DFT results

alpha-elemental tin (space group No. 227); MS2; a-axis lattice constant: 6.536 Å [experimental value: a = 6.46 Å (diamond, gray tin)]
gamma-tungstia, tungsten interstitial, growth conditions most conducive to defect formation; r2SCAN with HSE06 band edges (remark: further charges may be stable); formation energy in the +6 charge state with the Fermi level at the valence band maximum: -14.48 eV; formation energy in the +5 charge state with the Fermi level at the valence band maximum: -11.73 eV; formation energy in the +4 charge state with the Fermi level at the valence band maximum: -8.94 eV; formation energy in the +3 charge state with the Fermi level at the valence band maximum: -6.10 eV; formation energy in the +2 charge state with the Fermi level at the valence band maximum: -3.24 eV; formation energy in the +1 charge state with the Fermi level at the valence band maximum: -0.35 eV
MgRh2RuO6 (space group No. 146); r2SCAN meta-GGA; Mg RMS displacement per axis at 298 K: 0.070 Å; Rh RMS displacement per axis at 298 K: 0.052 Å; Ru RMS displacement per axis at 298 K: 0.053 Å; O RMS displacement per axis at 298 K: 0.069 Å
YbPb (space group No. 123); r2SCAN meta-GGA; transition temperature T_c calculated with μ* set to 0.10: 0.00 K; transition temperature T_c calculated with μ* set to 0.16: 0.00 K
Mg2Ir2Zn (space group No. 127), 193Ir Mössbauer spectrum; r2SCAN meta-GGA; quadrupolar splitting for Ir: -1.52 mm/s; iridium electric field gradient (V_zz): -9.65 ×10²¹ V/m²; asymmetry parameter η of the Ir EFG tensor: 0.37
HfTe2 (hafnium(IV) telluride) (space group No. 186); r2SCAN+rVV10; visible transmittance T_vis at a film thickness of 10 nm: 45 %
InAlVF6 (space group No. 149); r2SCAN+U; In RMS displacement per axis at 298 K: 0.175 Å; Al RMS displacement per axis at 298 K: 0.115 Å; V RMS displacement per axis at 298 K: 0.116 Å; F RMS displacement per axis at 298 K: 0.142 Å
Bi2Ge3Te6 (space group R3m), holes; HSE06 with spin–orbit coupling; S at carrier concentration 1e+19 cm⁻³ and T = 600 K: -16 μV K⁻¹
SrAu2Zn (space group No. 166); r2SCAN meta-GGA; unsigned quadrupole coupling constant (QCC) of Au: 274 MHz; frequency of the uppermost Au NQR line: 137 MHz
RbAm2Cl6 (space group No. 162); HSE06 hybrid DFT; computed band gap E_g: 0.21 eV
Zr2CoPd (space group No. 12); r2SCAN with spin–orbit coupling; MAE density: 0.019 MJ/m³; E_MAE: 0.0083 meV per magnetic atom
CrPdPt4 (space group No. 47); r2SCAN meta-GGA; asymmetry parameter η of the Cr EFG tensor: 0.53
La2Pt5Zn3 (space group Ibam); r2SCAN meta-GGA; asymmetry parameter η of the La EFG tensor: 0.86; frequency of the uppermost La NQR line: 1.64 MHz
PbB5O7F3 (space group No. 36), at T = 300 K; r2SCAN meta-GGA; median speed of heat-carrying phonons along the lowest-κ direction: 1.6 km/s
glassy Te-Sb-Se (15 at.% Sb and 10 at.% Se, balance Te); r2SCAN with HSE06's shift; computed Tauc-plot optical bandgap: 0.725 eV
SrAu2P (space group No. 119); r2SCAN meta-GGA; gold electric field gradient (V_zz): 45.9 ×10²¹ V/m²; asymmetry parameter η of the Au EFG tensor: 0.56